DFT results

FeTiMoSe$_4$ in Cm by r2SCAN (remark: the magnetic order is undecided) -> max. atomic moment 3.21 μ_B, magnetic polarization J 0.00 T, magnitude of the spin polarisation of the Fermi-level density of states 0.0 %